Simulation summary

r2SCAN+rVV10 predicts that RbAu₂IBr₆ (space group P1) has a cell volume per atom of 34 A^3/atom.
r2SCAN meta-GGA gives LaPtIn4 (space group Cmcm) a magnetic moment per atom of 0.0 μB/atom.
r2SCAN meta-GGA predicts that ScVO4 (space group Cmcm) has a magnetic moment per atom of 0.0 μB/atom.
r2SCAN meta-GGA gives B1 BaO a theoretical minimum vertical gap between the valence and conduction bands of 2.38 eV. Measurements on BaO (Fm-3m) find a smallest direct gap of 3.98 eV (NaCl type, single crystal, 2 K, direct gap at X point).
r2SCAN+D4 gives MoSeS (space group P-3m1) a formation energy from the elements of -0.9 eV atom⁻¹.
r2SCAN meta-GGA predicts that KReCl6 (space group C2/c) has a cell volume per atom of 26 A^3/atom.
r2SCAN meta-GGA gives ScVWO₇ (space group R3m) a theoretical VBM–CBM gap of 3.4 eV.
r2SCAN+rVV10 gives GaGeAsSe (space group P3̄m1) a theoretical VBM–CBM gap of 0.5 eV.
r2SCAN meta-GGA predicts that Mo3Ru4Pd (space group P-6m2) has an incompressibility of 285 GPa.
r2SCAN meta-GGA predicts that Rh₂CdIn (space group Fm3̄m) has a magnetic moment per atom of 0.0 μB/atom.
r2SCAN meta-GGA predicts that LiSrNbS₄ (space group I4̄) has a cell volume per atom of 25 A^3/atom.
DFT (PBE) gives Rb₂TlSn₄ (space group I4mm) a cell volume per atom of 45 A^3/atom.
r2SCAN meta-GGA predicts that CuFe₃S₅ (space group P1) has a magnetic moment per atom of 0.0 μB/atom.
HSE06 hybrid DFT predicts that NaCaLaF₆ (space group P3) has a theoretical minimum vertical gap between the valence and conduction bands of 9.56 eV, a mass per unit volume of 4.33 g/cm^3 and an energy above the convex hull of competing phases of 7 meV atom⁻¹.
r2SCAN meta-GGA predicts that Sc2OsCl2 (space group P-3m1) has a magnetic moment per atom of 0.2 μB/atom.
r2SCAN meta-GGA predicts that AlTiTaO₆ (space group P2) has an incompressibility of 240 GPa.